Simulation summary

Task: estimate the r²SCAN result for a Ca_Mg center in Mg-La-Cu-Zn compound MgLaCuZn (F4̄3m, #216) (1 in 8).
Answer: electronic density of states near the Fermi level (within about 0.4 eV) 0.535 states/eV per atom

Q: What does r2SCAN+SOC give for a Sr_Ba center in BaPt₄Si₄ (barium platinum silicide) (I4/m, #87) (1 in 4)?
A: The electronic density of states near the Fermi level (within about 0.4 eV) is 0.257 states/eV per atom.